Task: estimate the HISS result for F occupying the oxygen site in a-InGaZnO4 (fourfold O site in the pristine host, with Ga at 1.91 Å and In at 2.14, 2.26 and 2.33 Å) (remark: a learned potential made the glass; not checked against measurements; one site in one model).
Answer: Fermi level, counted upwards from the conduction band minimum, at which the ion takes two electrons and parts into a neutral O vacancy and a distant ion (charge +1) 0.80 eV